DFT results

GGA-PBE gives Sn6Co6Lu [P6/mmm] a highest spin magnetic moment among all atomic sites of 0.000 Bohr magnetons.
GGA-PBEsol gives Sc2InN3 [P-3m1] a computed smallest direct gap of 2.107 eV.
r²SCAN gives NbTa5 [P2/m] a shortest Nb–X distance (X in the first shell) of 2.846 angstrom and a longest Nb bond length in the first coordination shell of 2.866 angstrom.
GGA-PBE gives 3C-silicon carbide [F-43m] (under biaxial strain of -2% in the (001) plane) an elastic strain energy of 11.65 meV per atom and a mean in-plane normal stress in the tension-positive convention of -9.131 GPa.